Crystal & Space group & System & Functional & Result \\
\hline
Sc2Ga2InN5 & Immm & - & SevenNet-0 (machine-learned potential) & atomic volume 11.2 Å^3/atom \\
SrLaRu2Ge2 & P4mm & - & PBEsol & elastic modulus C33 56.62 GPa; elastic modulus C44 23.35 GPa; orientationally averaged unscreened plasma frequency 2.708 eV; ħω_p,ab 2.524 eV; free-carrier plasma energy in the c direction 3.043 eV; direction-averaged ρλ 19.75 10⁻¹⁶ Ω m² \\
ZnMg3O4 & Imm2 & external pressure of 8 GPa & PET-OMat-S (machine-learned potential) & atomic volume 10.9 Å^3/atom \\
Ga3InP3Sb & R3m & - & HSE06 & calculated smallest direct gap 0.384 eV \\
Mg3Cu2In & P4/mmm & -0.75% biaxial strain in the (001) plane & PBEsol & softest optical mode frequency at q = 0 (negative if unstable) 58.70 1/cm \\
Ba2BO3Br & P-3m1 & - & PBEsol & average high-frequency dielectric constant 3.357; n∞ (orientational average) 1.832; double refraction (ne − no) -0.045 \\
Sc2TiNbGe2 & P-4m2 & - & PET-OMat-S (machine-learned potential) & K0 99 GPa \\
Cd3LuY2 & P-3m1 & - & r²SCAN & atomic volume 25.5 Å^3/atom \\
TiPdRhGa & I-4m2 & - & PET-OMAD-S (machine-learned potential) & atomic volume 14.2 Å^3/atom \\
In2ZnMgF6 & Fm-3m & - & PBEsol & K0 79 GPa \\
Hf2O & P-3m1 & - & revTPSS & atomic volume 15.1 Å^3/atom \\
HfV2Ga4 & I4/mmm & - & MS-PBEl & E_form -0.43 eV per atom \\